DFT results

Compound  System  Functional  Remark  Result
post-reactive complex in the gas-phase abstraction reaction of H atoms with TiCl3 to give TiCl2 and HCl  triplet  ωB97X-D3(BJ)  -  interatomic distance R(Ti-Cl) for the bond cleaved during the reaction 2.57 Å; Ti–Cl Mayer BO (bond cleaved in the reaction) 0.37; H–Cl separation for the bond created by the reaction 1.32 Å; MBO of the H–Cl bond that forms in the reaction 0.86
gas-phase dissociative electron attachment e⁻ + Hguan → guan + H⁻  parent molecule: N,N'-diisopropyl-N'',N''-dimethylguanidine, guan: the neutral radical of the N,N'-diisopropyl-2-dimethylamidoguanidinato ligand  ωB97M-V//ωB97X-D3(BJ)  not checked against measurements  thermochemical threshold E_th(0 K) 3.37 eV
m-HfO2 (P21/c)  clamped to the polar phase's (111) plane at -1% biaxial strain, in its own lowest orientation  r2SCAN+rVV10  the monoclinic phase is strongly distorted  volumetric mass density 10.119 g/cm3; effective polar-mode frequency 303 cm⁻¹
Si3N4 on polar Al0.25Ga0.75N surfaces  N atom (bonded to 3 Si at 1.68 to 1.71 Å; 3.6 Å into the amorphous Si3N4 from the interface at the N face (000-1) of Al0.25Ga0.75N) in a stack  HSE06 hybrid DFT  one small model of the interface  ground-state intrinsic atomic orbital (IAO) charge on the nitrogen atom -1.14 e
interstitial H in the SiO2/Si(111) interface region  2.5 Å into the Si from interface 2, bonded to 2 Si at charge +1, bonded to 1 Si at charge -1  HISS  one site in one model; a metastable level in HSE06; the same calculation in HSE06 missed its lab check  trap energy E_T − E_V for the +1/0 transition, referenced to the Si valence band 1.17 eV; trap energy E_T − E_V for the 0/-1 transition, referenced to the Si valence band 0.92 eV
the aqueous cleavage of the Ge-Ge bond of GeH(GeH3)(OH)-GeH3 (a cluster model of germanium) by OH⁻  3 further explicit waters, etchant at 1 mol/L, an alternative to the lowest path found, direct path with no adduct  ωB97M-V/C-PCM//B3LYP-D4  this method missed its lab check; ωB97M-V's barriers for Ge and SiGe are far above those from measured etch rates  free energy of activation ΔG_act (25 °C, max. rise from reactants or any prior minimum) 70.1 kJ mol⁻¹
bare Al(111) surface  Zr atom (bonded to 4 Cl, and to 4 Al of the surface) of intact adsorbed ZrCl4, coverage 0.91 per nm²  PBEsol ΔSCF on r2SCAN+rVV10 geometries  not checked against measurements; less sure for a transition metal in a compound  Zr 3d5/2 binding energy shift relative to Zr bonded to 4 Cl in gas-phase ZrCl4, with the work function of the adsorbate-free surface added -4.67 eV
gas-phase ion-pair formation e⁻ + SiMe2(OMe) → SiMe(OMe)⁺ + CH3⁻ + e⁻  -  ωB97M-V//ωB97X-D3(BJ)  not checked against measurements  thermochemical threshold E_th(0 K) 9.95 eV